DFT results

- Ni2AlBi in No. 31: DFT (LDA) DOS within ~0.4 eV of EF 0.493 states/eV per atom
- Ta2Si3C5 in No. 8, arsenic replacing carbon (site 2 of 5), 1 out of 15: DFT (r2SCAN) DOS within ~0.4 eV of EF 0.216 states/eV per atom
- Ti2CN in No. 123: LAK DOS within ~0.4 eV of EF 0.282 states/eV per atom
- Cr3Si-type Mo3Os, neutral oxygen in an interstitial position, supercell of 32 atoms: DFT-PBEsol DOS within ~0.4 eV of EF 0.891 states/eV per atom
- Ag5Pb2O6 in No. 162: r2SCAN+D3(BJ) DOS within ~0.4 eV of EF 0.096 states/eV per atom
- R8 Ge in R-3, neutral Ge vacancy (site 1 of 2), 32-atom cell: DFT (r2SCAN) DOS within ~0.4 eV of EF 0.210 states/eV per atom
- Li6CdTl5 in No. 156, tin replacing thallium (site 5 of 5), 1 out of 15: DFT-PBEsol DOS within ~0.4 eV of EF 0.335 states/eV per atom
- bunsenite (NiO), chromium replacing nickel, 1 out of 16: DFT-PBE (remark: not the ground state) DOS within ~0.4 eV of EF 0.499 states/eV per atom, DOS spin polarization near EF -24.91 %, total spin magnetic moment of the cell 30.36 μB, maximum local spin moment 2.873 μB
- Ag6ZnSi in No. 25, indium replacing zinc, 1 out of 4: DFT-PBE DOS within ~0.4 eV of EF 0.286 states/eV per atom
- CuAl2-type Ta2Ni in I4/mcm: LAK DOS within ~0.4 eV of EF 0.802 states/eV per atom
- HfZrGe2Si2 in No. 22: DFT-PBEsol DOS within ~0.4 eV of EF 0.324 states/eV per atom, mixing energy relative to ZrGeSi and HfGeSi in the F222 structure 0.828 meV atom⁻¹
- bcc Bi: PBE+D3 (remark: doubtful) DOS within ~0.4 eV of EF 0.613 states/eV per atom
- rutile IrO2: DFT-PBEsol DOS within ~0.4 eV of EF 0.466 states/eV per atom
- W4MoN5 in No. 187, neutral missing nitrogen atom (site 3 of 3), supercell of 40 atoms: DFT-PBEsol DOS within ~0.4 eV of EF 0.456 states/eV per atom
- PdPtGeSi in No. 31: WC DOS within ~0.4 eV of EF 0.271 states/eV per atom
- Ta4MoWC2N4 in No. 8: DFT (r2SCAN) DOS within ~0.4 eV of EF 0.165 states/eV per atom, mixing energy relative to Ta2WCN2 and Ta2MoCN2 in the Pm structure -1.115 meV atom⁻¹
- GeSi3C3Sn in No. 160, neutral missing silicon atom (site 3 of 3), supercell of 32 atoms: DFT-PBEsol DOS within ~0.4 eV of EF 0.140 states/eV per atom
- δ3-MoN: DFT (r2SCAN) DOS within ~0.4 eV of EF 0.357 states/eV per atom
- TaSi2 in No. 153: DFT-PBEsol DOS within ~0.4 eV of EF 0.306 states/eV per atom
- TaNb3CN3 in No. 25: DFT (LDA) DOS within ~0.4 eV of EF 0.338 states/eV per atom
- NiAs-type VP: optB88-vdW DOS within ~0.4 eV of EF 0.724 states/eV per atom
- TaMoS4 in P-6m2, Br substituting for S (next to 3 Mo), 1 in 16: r2SCAN+rVV10 DOS within ~0.4 eV of EF 0.408 states/eV per atom
- WTiSe4 in P-6m2, Sc substituting for W, 1 in 4: GFN1-xTB (tight binding) (remark: doubtful: it relaxed to a cell whose proportions differ from the given one's by over 8%) DOS within ~0.4 eV of EF 0.891 states/eV per atom
- PbSi3C3Sn, neutral tin on the lead site in a sheet, supercell of 32 atoms: DFT-PBEsol (remark: doubtful) DOS within ~0.4 eV of EF 0.209 states/eV per atom